{"formula": "GaAs", "sg": "F-43m", "case": "Fe_Ga at the perfect screw dislocation, Burgers vector 1/2⟨110⟩, line along ⟨110⟩, core structure: glide set, reconstructed with a double period, one defect per 16.0 Å of line", "xc": "r²SCAN", "distance from Fe to its nearest atom (in the bulk, charge -1) [Å]": 2.42, "Löwdin charge of Fe (in the bulk, charge -1) [e]": 0.96, "Hirshfeld moment of Fe (in the bulk, charge -1) [μB]": 3.33}